First-principles data

compound & symmetry & method & result \\
\hline
SrAgP & P$\bar{6}$m2 & r2SCAN & Sr 4d partial density of states at the Fermi level per eV per Sr atom 0.13; Ag 4d partial density of states at the Fermi level per eV per Ag atom 0.016; P 3p partial density of states at the Fermi level per eV per P atom 0.068 \\
La$_3$PtGe & Pnma & r2SCAN & net magnetization 0.15 μB per atom \\
Rb$_2$Pm$_2$NpS$_6$ & C2/m & r2SCAN+rVV10 & electron mass parallel to the a-axis 3.1 m_0; b-axis electron effective mass 4.3 m_0 \\
Ba$_8$Ag$_2$Sn & P1 & r2SCAN & 5p orbital population per Sn atom (occupied states) 4.3; tin 5p band centre (filled states only, Fermi level at zero) -1.16 eV \\